## CaGa2Te4 (space group P4/nbm)
r²SCAN+rVV10 results
formation energy: -0.8 eV/atom

## FeVO3 (space group No. 155)
r²SCAN+U results
formation energy: -2.1 eV/atom

## CoFeO2 (space group Aem2)
r2SCAN results
formation energy: -1.2 eV/atom

## Heusler Fe2VSi, non-spin-polarized
PBE results
formation energy: -0.5 eV/atom

## Cs2BaGe4 (space group No. 140)
r²SCAN+rVV10 results
formation energy: -0.3 eV/atom

## La2V2O3Se2 (space group No. 139)
r2SCAN results
formation energy: -2.6 eV/atom

## Li7Lu7Cd2O16 (space group Cm)
HSE06 results
formation energy: -2.7 eV/atom

## Li2ZrN2 (space group No. 164)
HSE06 results
formation energy: -1.2 eV/atom